Calculated properties

β-Si<sub>3</sub>N<sub>4</sub>, chromium-for-silicon substitution, charge +1, spin 1/2, about Cs symmetry, nucleus: Si with 4 N at 1.72 to 1.77 Å, 3.06 Å from the atom with the most spin by r2SCAN on HSE06 geometries → Voronoi atomic spin population ρ 0.004 electrons
wurtzite AlN (P63mc), As on N's site, charge +3, spin 1/2, about C1 symmetry, nucleus: Al with 4 N at 1.86 to 1.91 Å, 4.97 Å from the atom with the most spin by PBEsol on HSE06 geometries → Voronoi atomic spin population ρ 0.009 electrons
4H-SiC, oxygen-aluminum pair (O<sub>i</sub>–Al<sub>Si</sub>), 4H polytype, charge 0, spin 1/2, on the quasi-cubic site of Si, about Cs symmetry, nucleus: C with 4 Si at 1.86 to 1.90 Å, 2.84 Å from the atom with the most spin, mean of 2 alike by r2SCAN on HSE06 geometries → Voronoi atomic spin population ρ 0.037 electrons
diamond cubic Si, ruthenium interstitial defect, charge 0, spin 1, about Td symmetry, nucleus: Ru with 10 Si at 2.43 to 2.74 Å, part of the defect and with the most spin by HSE06 hybrid DFT → Voronoi atomic spin population ρ 1.142 electrons, PAW-sphere s spin population of the atom 0.004 electrons, integrated d spin density inside the atomic PAW sphere 1.077 electrons
rutile SnO<sub>2</sub>, magnesium-for-tin substitution, charge -1, spin 1/2, about Cs symmetry, nucleus: Sn with 6 O at 2.01 to 2.08 Å, 4.66 Å from the atom with the most spin by r2SCAN on HSE06 geometries → Voronoi atomic spin population ρ -0.001 electrons
monoclinic ZrO<sub>2</sub> (P2<sub>1</sub>/c, #14), vacancy-fluorine pair (V<sub>O</sub>–F<sub>O</sub>), charge 0, spin 1/2, on the O site with 4 Zr at a mean 2.21 Å and the O site with 3 Zr at a mean 2.09 Å, about C1 symmetry, nucleus: Zr with 6 O at 2.09 to 2.26 Å, 3.34 Å from the atom with the most spin by r2SCAN on HSE06 geometries → Voronoi atomic spin population ρ 0.129 electrons
monoclinic HfO<sub>2</sub>, carbon-carbon pair (C<sub>O</sub>–C<sub>O</sub>), charge +1, spin 1/2, on the O site with 3 Hf at a mean 2.08 Å and the O site with 3 Hf at a mean 2.08 Å, about C1 symmetry, nucleus: Hf with 6 O at 2.04 to 2.25 Å and 1 C at 2.33 Å, 3.25 Å from the atom with the most spin by PBEsol on HSE06 geometries → Voronoi atomic spin population ρ 0.054 electrons
quartz (SiO<sub>2</sub>) (P3<sub>2</sub>21, #154), germanium-boron pair (Ge<sub>Si</sub>–B<sub>Si</sub>), charge 0, spin 1/2, about C1 symmetry, nucleus: Si with 4 O at 1.61 to 1.62 Å, 3.33 Å from the atom with the most spin by r2SCAN on HSE06 geometries → Voronoi atomic spin population ρ 0.000 electrons
InGaZnO<sub>4</sub> (P2/m, #10), tin-nitrogen pair (Sn<sub>Ga</sub>–N<sub>O</sub>), Ga and Zn ordered in rows, charge +1, spin 1/2, on the O site with 2 Ga and 2 Zn at a mean 2.03 Å, about C1 symmetry, nucleus: Zn with 4 O at 1.93 to 2.04 Å, 2.52 Å from the atom with the most spin by HSE06 hybrid DFT → Voronoi atomic spin population ρ 0.017 electrons, PAW-sphere s spin population of the atom -0.004 electrons, local p-channel spin population (PAW-sphere projection) -0.003 electrons, integrated d spin density inside the atomic PAW sphere 0.018 electrons